With MACE-MPA-0+D3(BJ) (machine-learned potential), we obtain for B-Ta2O5 (C2/c) (under biaxial strain of +1% in the (001) plane) an energy relative to the unstrained structure of 1.984 meV per atom and an average in-plane normal stress (+ tensile, − compressive) of 2.597 GPa. Calculations on TiSOCl6 (P-1) (-2% biaxial strain in the (001) plane) with rev-vdW-DF2 yield an energy relative to the unstrained structure of 1.469 meV per atom and an average in-plane normal stress (+ tensile, − compressive) of -0.367 GPa. With MACE-MPA-0 (machine-learned potential), we obtain for TiMnFePt (F-43m) (+0.75% biaxial strain in the (001) plane) an energy relative to the unstrained structure of 0.473 meV per atom and an average in-plane normal stress (+ tensile, − compressive) of 0.743 GPa. With EAM (force field), we obtain for β1-Cu3Al (Fm-3m) (ε_[111] = -0.5%, uniaxial) an energy relative to the unstrained structure of 0.242 meV per atom and a σ (uniaxial, tension positive) of -1.422 GPa.